crystal	symmetry	system	method	remark	result
orthorhombic Nb12InAl3	Pmmm	uniaxially strained by -1.5% along [010]	SevenNet-l3i5 (machine-learned potential)	-	strain-induced change in total energy 2.146 meV per atom; axial stress under uniaxial loading (tensile positive) -2.587 GPa
scheelite-type NaO4I	-	+1% biaxial (001) strain at constant perpendicular cell length	PBEsol	-	strain-induced change in total energy 0.272 meV per atom; average in-plane stress (tensile positive) 0.702 GPa
In4AlP4Sb	Imm2	+3% biaxial strain in the (001) plane	GFN1-xTB (tight binding)	-	strain-induced change in total energy 9.136 meV per atom; average in-plane stress (tensile positive) 1.810 GPa
trigonal NbSi2O6	P-31m	uniaxially strained by +0.75% along [0001]	PET-MAD-S 1.6 (machine-learned potential)	-	strain-induced change in total energy 0.530 meV per atom; axial stress under uniaxial loading (tensile positive) 2.386 GPa
tetragonal Ni6SiGe	P4/mmm	under uniaxial strain of +2% in the [100] direction, other dimensions fixed	PBEsol	-	strain-induced change in total energy 4.104 meV per atom; axial stress under uniaxial loading (tensile positive) 6.628 GPa
monoclinic MgZnMo2O8	P2	+2.25% shear deformation between [010] and [001]	r2SCAN	-	strain-induced change in total energy 0.858 meV per atom; shear component of the stress tensor 1.149 GPa
monoclinic Sr3CaO12	C2	+5.4% shear deformation between [010] and [001]	SevenNet-l3i5 (machine-learned potential)	doubtful: it relaxed to a cell whose proportions differ from the given one's by over 8%	strain-induced change in total energy 2.946 meV per atom; shear component of the stress tensor 1.202 GPa
In2GaAs3	C2/m	-1% biaxial strain in the (001) plane	SevenNet-0 (machine-learned potential)	doubtful: this method may have relaxed the cell to another structure than the given one	strain-induced change in total energy 1.186 meV per atom; average in-plane stress (tensile positive) -0.840 GPa
tetragonal PuRh2Si2	I4/mmm	+3% biaxial (100) strain at constant perpendicular cell length	MACE-MPA-0 (machine-learned potential)	not the ground state	strain-induced change in total energy 26.11 meV per atom; average in-plane stress (tensile positive) 7.742 GPa
orthorhombic silicon diselenide	Ibam	under biaxial strain of -1.5% in the (001) plane	rev-vdW-DF2	-	strain-induced change in total energy 1.480 meV per atom; average in-plane stress (tensile positive) -0.480 GPa
rhombohedral HgCdSTe	R3m	under biaxial strain of +1% in the (0001) plane	PBEsol	-	strain-induced change in total energy 1.249 meV per atom; average in-plane stress (tensile positive) 0.760 GPa
monoclinic AlGa3Te3Se	Cm	+1% biaxial (001) strain at constant perpendicular cell length	rev-vdW-DF2	-	strain-induced change in total energy 1.453 meV per atom; average in-plane stress (tensile positive) 0.883 GPa
orthorhombic Ge3SeTe2	Pmmn	uniaxially strained by +2.4% along [100]	PET-OMat-S (machine-learned potential)	-	strain-induced change in total energy 2.266 meV per atom; axial stress under uniaxial loading (tensile positive) 1.173 GPa
monoclinic Cu4AlGa2BS8	C2	under biaxial strain of -1.5% in the (001) plane	r2SCAN	doubtful: two programs disagree under PBEsol	strain-induced change in total energy 4.568 meV per atom
trigonal CdZnO2	P3m1	uniaxially strained by +0.5% along [1-100]	MACE-MPA-0 (machine-learned potential)	-	strain-induced change in total energy 0.094 meV per atom; axial stress under uniaxial loading (tensile positive) 0.405 GPa
triclinic AlGa4NP4	P1	under biaxial strain of -1.6% in the (001) plane	PET-OMAD-S (machine-learned potential)	-	strain-induced change in total energy 5.005 meV per atom; average in-plane stress (tensile positive) -2.814 GPa